## In<sub>2</sub>Ga<sub>3</sub>As<sub>2</sub>Sb<sub>3</sub> in Imm2
PET-MAD-S 1.6 (machine-learned potential) results
VRH shear modulus G: 27.56 GPa
aggregate Young's modulus Y (VRH): 70.00 GPa
Poisson's ratio (Voigt–Reuss–Hill average): 0.270
Vickers hardness (empirical model): 4.161 GPa
polycrystalline longitudinal sound velocity: 3.980 km s⁻¹
transverse wave speed c<sub>T</sub> in a polycrystalline solid: 2.234 km s⁻¹

## Hf<sub>4</sub>AlN<sub>2</sub>Te in P-6m2
MACE-MPA-0 (machine-learned potential) results
VRH shear modulus G: 78.49 GPa
aggregate Young's modulus Y (VRH): 200.5 GPa
C11: 231.4 GPa
C12: 74.92 GPa
C13: 123.1 GPa
C33: 261.8 GPa

## CaMnSe<sub>2</sub>O<sub>8</sub> in C2/m
CHGNet 0.3.0 (machine-learned potential) results
VRH shear modulus G: 18.33 GPa
aggregate Young's modulus Y (VRH): 47.60 GPa
Poisson's ratio (Voigt–Reuss–Hill average): 0.298
polycrystalline longitudinal sound velocity: 4.241 km s⁻¹
transverse wave speed c<sub>T</sub> in a polycrystalline solid: 2.274 km s⁻¹
θ<sub>D</sub>^el: 307.5 K

## GaAs in Cmc21
r2SCAN results
VRH shear modulus G: 46.67 GPa
aggregate Young's modulus Y (VRH): 115.2 GPa
Poisson's ratio (Voigt–Reuss–Hill average): 0.234
polycrystalline longitudinal sound velocity: 5.047 km s⁻¹
transverse wave speed c<sub>T</sub> in a polycrystalline solid: 2.974 km s⁻¹
θ<sub>D</sub>^el: 346.2 K
observed: GaAs (F-43m): Young's modulus = 119 GPa (single crystal), longitudinal speed of sound = 5.2 km/s (293 K), transverse speed of sound = 3.35 km/s (single crystal, 300 K, piezoelectrically active shear mode), Debye temperature = 360 K (300 K); GaAs (phase not stated): shear modulus = 46.6 GPa (isotropic average); GaAs (sphalerite, F-43m): Poisson's ratio = 0.29